1. tetragonal Mn2Ga5 (P4/mbm): DFT-r2SCAN modulus of rigidity (G) 60 GPa, Young's modulus E 145 GPa
2. cubic LaIr2 (Fd-3m): DFT-r2SCAN modulus of rigidity (G) 68 GPa, Young's modulus E 182 GPa
3. cubic Ba3Ta4O12 (Im-3m): DFT-r2SCAN modulus of rigidity (G) 121 GPa, Young's modulus E 302 GPa
4. tetragonal Sr2Cu6P5 (I4/mmm): DFT-r2SCAN modulus of rigidity (G) 57 GPa, Young's modulus E 143 GPa
5. tetragonal Fe3Pt4Cu (P4/mmm): DFT-r2SCAN modulus of rigidity (G) 82 GPa, Young's modulus E 218 GPa
6. Fe3Ir13 (Amm2): DFT-r2SCAN modulus of rigidity (G) 183 GPa, Young's modulus E 461 GPa
7. cubic MgCdFe4O8 (F-43m): r2SCAN+U modulus of rigidity (G) 61 GPa, Young's modulus E 164 GPa
8. tetragonal NiTiTeO6 (P4_2nm): DFT-r2SCAN modulus of rigidity (G) 96 GPa, Young's modulus E 248 GPa
9. YFe2Ge2 (I4/mmm): DFT-r2SCAN modulus of rigidity (G) 58 GPa, Young's modulus E 149 GPa
10. orthorhombic Sc2TeSe2 (Fddd): r2SCAN+rVV10 modulus of rigidity (G) 32 GPa, Young's modulus E 79 GPa
11. Ti4WC4 (I4/m): DFT-PBEsol modulus of rigidity (G) 156 GPa, Young's modulus E 386 GPa
12. AgFe2AlTe4 (I-42m): r2SCAN+rVV10 modulus of rigidity (G) 15 GPa, Young's modulus E 41 GPa
13. tetragonal FeAl (P4/mmm): DFT-r2SCAN modulus of rigidity (G) 57 GPa, Young's modulus E 146 GPa [lab value: FeAl (B2, Pm-3m): Young's modulus = 261 GPa]
14. chalcopyrite ZnSnP2 (I-42d): r2SCAN+rVV10 modulus of rigidity (G) 44 GPa, Young's modulus E 110 GPa
15. rhombohedral Cs2Ba2O3 (R-3m): DFT-r2SCAN modulus of rigidity (G) 10 GPa, Young's modulus E 25 GPa
16. hexagonal ThPt3 (P6_3/mmc): DFT-r2SCAN modulus of rigidity (G) 43 GPa, Young's modulus E 120 GPa
17. monoclinic SrLaZnRuO6 (Pc): r2SCAN+rVV10 modulus of rigidity (G) 63 GPa, Young's modulus E 168 GPa
18. Sc6GeS4 (Cmcm): DFT-r2SCAN modulus of rigidity (G) 48 GPa, Young's modulus E 125 GPa
19. B1 CrN: DFT-r2SCAN modulus of rigidity (G) 194 GPa, Young's modulus E 470 GPa [lab value: Young's modulus = 400 GPa (298 K)]
20. orthorhombic AgAl3As2Se2 (Fmm2): DFT-r2SCAN modulus of rigidity (G) 30 GPa, Young's modulus E 78.4 GPa
21. orthorhombic Th5Si6 (Cmmm): DFT-PBEsol modulus of rigidity (G) 47 GPa, Young's modulus E 124 GPa
22. BaIn2C2 (P-3m1): DFT-r2SCAN modulus of rigidity (G) 64 GPa, Young's modulus E 154 GPa
23. cubic Hg3Se2Cl2 (I2_13): r2SCAN+rVV10 modulus of rigidity (G) 6 GPa, Young's modulus E 17 GPa
24. tetragonal Ni8Ir (I4/mmm): DFT-r2SCAN modulus of rigidity (G) 111 GPa, Young's modulus E 287 GPa